Computed values

According to r²SCAN+rVV10, the band of the rock of CH3 bonded to Si (mixed with the antisymmetric Si-C stretch of CH3 bonded to Si; the 2nd highest in wavenumber of 3 such; 2 modes per cell) at the reacting site before the step O-SiMe3* + SiH(NMe2)3 → O-SiH(NMe2)2* + SiMe3(NMe2) (earlier: SiMe3(NMe2) binds at O-H and loses NMe2 as HNMe2) on α-cristobalite SiO2(101) with 4.9 single silanols per nm² (1.6 nm² cell) has a share of the assigned vibration in the band of 58 %.